crystal	symmetry	system	theory	remark	result
(11-20) Ga4InPSb4 surface	R3m	8.6 Å film	DFT (r2SCAN)	-	mean NN distance 2.582 angstrom; extent of the slab's atomic coordinates along the surface normal 7.730 angstrom; closest atom–atom distance 2.369 angstrom
TaSmNaKO5	P4/nmm	cadmium substituting for sodium, 1 in 4	DFT-PBEsol	-	cell length a 5.698 angstrom; c-axis length 8.179 angstrom; ⟨d⟩ from the doped site to its 5 NNs 2.211 angstrom; relative change in volume per atom 0.742 %
Bi2YbO4Cl	P4/mmm	neutral chlorine self-interstitial, 32-atom cell	optPBE-vdW	doubtful: the average over energy may be far from the value at the Fermi level itself, and can even change the other way	DOS within ~0.4 eV of E_F 0.497 states/eV per atom
Mg14SiSb	P-6m2	lithium substituting for magnesium (next to 10 Mg and 2 Sb), 2.38% Li	DFT (r2SCAN)	-	DOS within ~0.4 eV of E_F 0.349 states/eV per atom
(110) Zn3Cu2Nb surface	P4/mmm	8.0 Å film	hybrid DFT (HSE06)	doubtful: it includes the strain energy of another functional's geometry	surface energy 1.56 J/m^2
Ni2PtPdSi4	Pm	-	DFT (r2SCAN)	-	DOS within ~0.4 eV of E_F 0.297 states/eV per atom; G_Hill 81.49 GPa; Young's modulus (Voigt–Reuss–Hill average) 212.5 GPa; formation energy referenced to the P21/m phases of PtNiSi2 and PdNiSi2 0.438 meV per atom; isotropic Poisson ratio (VRH) 0.304; longitudinal wave speed c_L in a polycrystal 5.942 km s⁻¹
Co5Hf4Y	P4/mmm	-	DFT-PBEsol	-	DOS within ~0.2 eV of E_F 0.956 states/eV per atom; maximum atom-resolved spin moment 0.268 Bohr magnetons
InCuSiTe4	I-4	lead substituting for indium, 1 in 5	DFT (LDA)	doubtful: it includes the strain energy of another functional's geometry	substitutional energy 0.98 eV